monoclinic Ni₅Pt₂Fe₃ (space group P2/m) by DFT-r2SCAN => magnetic moment 1.32 μB per atom
trigonal NiCo(101̄1) surface (space group P3̄m1), 6.2 Å thin film by DFT-HSE06 (remark: doubtful: the cells may be in different spin or electronic states, so their differences needn't come from the stated change) => magnetic moment 1.40 μB per atom